Simulation summary

At the DFT (PBEsol) level, Pca2₁ Hf$_{0.5}$Zr$_{0.5}$O$_{2}$ with 12.5% La on cation sites, compensated by vacancies on 3.12% of O sites ((111) film, in-plane biaxial strain +2%, a single quasi-random Hf$_{14}$Zr$_{14}$La$_{4}$O$_{62}$ configuration) (remark: not checked against measurements; the polar phase is strongly distorted) shows a mean high-frequency relative permittivity of 5.20.
At the DFT (PBEsol) level, C at the Σ5 [001] symmetric tilt grain boundary with (310) boundary plane in fcc Ir (solute concentration per unit boundary area: 1.07 nm⁻²) (remark: the same calculation in r2SCAN missed its lab check) shows an E$_{seg}$ at the most stable site (reference: most stable site in bulk Ir, negative = bound) of -1.85 eV.
According to r²SCAN on HSE06 geometries, the Sn–vacancy complex (Sn$_{Si}$–V$_{Si}$) in diamond cubic elemental silicon (charge 0, spin 1, about D3d symmetry, nucleus: Sn with 6 Si at 2.86 Å, part of the defect, 2.86 Å from the atom with the most spin) (remark: the ground state is unsure; the isotropic part lacks core polarization) has a ¹¹⁹Sn isotropic hyperfine parameter of 396 MHz and an axial component b of the tin-119 hyperfine tensor (A∥ = A$_{iso}$ + 2b) of -5.43 MHz.
At the harmonic transition-state theory on optB88-vdW//rev-vdW-DF2 level, Ta(NH$_{3}$)Br$_{5}$* → Ta(HBr)(NH$_{2}$)Br$_{4}$* on the N-terminated ε-TaN(10$\bar{1}$1) surface (remark: the same calculation in rev-vdW-DF2 missed its lab check on barriers; the path may rise further; only an estimate, as no saddle converged) shows a log10(k$_{f}$/s⁻¹) at 200 °C of 4.4, a log10(k$_{f}$/s⁻¹) at 300 °C of 5.9 and a log10(k$_{f}$/s⁻¹) at 400 °C of 7.0.
According to HSE06 on r²SCAN geometries, an In atom (bonded to 5 O; 3.88 Å from the defect) at an O vacancy (charge 0; the missing O was bonded to 1 In, 1 Ga and 2 Zn; nearest metals Zn at 1.6 Å, Ga at 1.8 Å, Zn at 1.8 Å, In at 2.9 Å and Zn at 3.4 Å) in amorphous mixed oxide of indium, gallium and zinc in the atomic proportions 2:1:2 (remark: such values missed their lab check, which had only other elements; a learned potential made the glass) has a ¹¹⁵In nuclear quadrupole coupling constant (C_Q) of 221 MHz.
According to binary-encounter-Bethe (BEB) theory on Hartree-Fock orbitals with an ωB97M-V threshold, gaseous CF3C≡CF (name: tetrafluoropropyne) has a peak total electron-impact ionisation cross-section of 8.09 Å².
At the r2SCAN meta-GGA level, a Ge vacancy near the interface of pseudomorphic Si$_{0.75}$Ge$_{0.25}$ on Si(001) (interface 1, 2.1 Å into Si$_{0.75}$Ge$_{0.25}$, 4×Si coordination) (remark: one site in one model; one charge is only metastable; a nearby site is lower; a lower state of another sort isn't counted; the same calculation in HSE06 missed its lab check) shows a thermodynamic charge-state transition energy (+2/+1) from the valence band top of Si$_{0.75}$Ge$_{0.25}$ of -0.27 eV and a thermodynamic charge-state transition energy (+1/0) from the valence band top of Si$_{0.75}$Ge$_{0.25}$ of -0.21 eV.
At the r²SCAN with HSE06 band edges level, a substitutional Fe dopant in diamond-cubic germanium (Fd$\bar{3}$m) (optimal growth conditions for doping, Fe at -0.11 eV and Ge at 0 eV on a chemical-potential scale where the pure elements are 0) (remark: an unsure finite-size correction; not checked against measurements) shows an E$_{form}$ at the VBM (q = 0) of 2.17 eV, an E$_{form}$ at the VBM (q = -1) of 2.39 eV, an E$_{form}$ at the VBM (q = -2) of 3.11 eV and a defect formation energy with E$_{F}$ halfway between the VBM and CBM of 2.01 eV.
According to r²SCAN-D4//ωB97X-D3(BJ), the gas-phase dissociative ionization e⁻ + MoF5(OH) → MoF5 + OH⁺ + 2 e⁻ (remark: not checked against measurements) has a thermodynamic energy threshold E$_{thr}$ at 0 K of 16.16 eV.
At the HSE06 hybrid DFT level, the O–O complex (O$_{C}$–O$_{C}$) in cubic diamond (carbon) (lowest-energy configuration for each charge state) (remark: the spin is unsure) shows a relaxation volume ΔV$_{rel}$ of the 0 charge state of 6.0 Å^3, a lower bound over defect orientations of the formation energy change per unit tensile biaxial strain in the (001) plane, defect charge 0 of -441 meV/%, a (dE_f/dε_∥)_max over orientations, (001) biaxial strain, tension positive, q = 0 of -42 meV/%, a minimum ∂E$_{form}$/∂ε over orientations, uniaxial tension along [110] with lateral relaxation, charge state 0 of -272 meV/% and a dE_f/dε for uniaxial stress ∥ [110] (ε > 0 in tension, q = 0, max. over orientations) of 130 meV/%.
At the ωB97X-D3(BJ) level, the transition state of the gas-phase reaction Hf(CH3O)(MeCp)2(CH3) + Si(OH)(NH2)3 → Hf(OSi(NH2)3)(CH3O)(MeCp)(CH3) + MeCpH (singlet path; second reactant: a molecular model of a silanol on nitride; surface modeled: silicon nitride; MeCpH: 1-methylcyclopentadiene) shows a r(Hf–C) for the bond being broken of 2.64 Å, a breaking-bond Hf-C MBO of 0.69, a r(H–O) for the bond being broken of 1.27 Å, a breaking-bond H-O MBO of 0.33, a length of the forming Hf–O bond of 2.11 Å and a Mayer bond order of the incipient Hf···O bond of 0.57.
At the PBEsol ΔSCF on r²SCAN+rVV10 geometries level, a surface Hf atom (bonded to 6 O, and to Cl of the adsorbate; 1.2 Å below the adsorbate-free surface's top heavy atom; one of 2 alike) beside the adsorbed product of the step HfCl3* → HfCl2* + Cl* (earlier: HfCl4 dissociates at its bond to Cl) on clean m-HfO$_{2}$($\bar{1}$11) (adsorbate coverage of 0.76 per nm²) (remark: its lab check passed, but had no case like this; the product may have lower forms; less sure for a transition metal in a compound) shows a Hf 4f7/2 core-level shift with respect to the substrate line of 0.14 eV.